DFT-LDA run on single NbOCl₂ sheet adopting the NbOI₂ crystal structure, at +4% strain along the metal-oxygen chain axis with the other axis held, relaxed from a polar start (remark: not checked against measurements) finished: lattice constant along the metal-oxygen chain axis = 3.974 Å, lattice constant along the halogen-bridged axis = 6.590 Å, thickness measured from the bottom atomic plane to the top atomic plane = 3.82 Å, metal dimerization (long minus short metal-metal distance across the halogen bridges) = 0.766 Å, in-plane polarization P_2D = 219 pC/m, mean effective charge of a metal cation over its polar off-centre shift = 9.0 e
DFT-LDA run on single NbOBr₂ sheet adopting the NbOI₂ crystal structure, at -2% strain along the halogen-bridged axis with the other axis held, relaxed from a polar start (remark: not checked against measurements; it has no polar well) finished: lattice constant along the metal-oxygen chain axis = 3.814 Å, lattice constant along the halogen-bridged axis = 6.765 Å, thickness measured from the bottom atomic plane to the top atomic plane = 4.17 Å, metal dimerization (long minus short metal-metal distance across the halogen bridges) = 0.885 Å, 2D stress along the metal-oxygen chain axis (positive if tensile) = -0.05 N/m, 2D stress along the halogen-bridged axis (positive if tensile) = -1.40 N/m